PBEsol (partly with r2SCAN force constants) + T-matrix and Boltzmann transport gives barium on the silicon site in 3C-silicon carbide (space group F-43m) (charge +2, 4 unpaired electrons, no free-carrier scattering) (remark: the same calculation in r2SCAN missed its lab check on dopants that give free carriers; the defect's scattering is probably a little low; leaves out scattering by the defect's spin or reorientation; may not be converged in the phonon mesh) a lattice thermal conductivity at 300 K (1e17 defects/cm³) of 479 W/(m K), a lattice thermal conductivity at 300 K (1e18 defects/cm³) of 458 W/(m K), a lattice thermal conductivity at 300 K (1e19 defects/cm³) of 357 W/(m K) and a lattice thermal conductivity at 300 K (1e20 defects/cm³) of 153 W/(m K).